DFT results

formula, space group, method, result
CaPd2Al3, "P6/mmm, hexagonal", GGA-PBE, magnetization M 0.00 μB per atom
SrPd2Pt6Te, "P6/mmm, hexagonal", r²SCAN, E_form -0.23 eV/atom